Computed values

Crystal	Symmetry	Functional	Remark	E_f [eV per atom]
In3Al2PSb4	R3m	r²SCAN	-	-0.26
HfTiN	P3m1	r²SCAN	-	-1.35
Ti3FeRh2	P4/mmm, #123	HSE06	doubtful: it includes the strain energy of another functional's geometry	-0.60
Co5Ni2	C2/m, #12	vdW-DF2	doubtful: it includes the strain energy of another functional's geometry	0.05
BaPdO3	C2/m, #12	HSE06	doubtful: it includes the strain energy of another functional's geometry	-1.49
Cd5Pb3Sn2Se4Te6	C2, #5	LDA	doubtful: it includes the strain energy of another functional's geometry	-0.31
Mn2FeNi	I-4m2, #119	SOGGA	doubtful: it includes the strain energy of another functional's geometry	-0.04
L12 TiIr3	Pm-3m, #221	HSE06	doubtful: it includes the strain energy of another functional's geometry	-0.86
Zn2SnO4	Cmmm, #65	SCAN+rVV10	doubtful: it includes the strain energy of another functional's geometry	-1.74
CoNi3Pt4	P1, #1	r²SCAN	-	-0.11
Pd3AuCu2Sn8	Pm, #6	r²SCAN	-	-0.22
Zn4SnGeSi2As8	P1	PBEsol	-	-0.10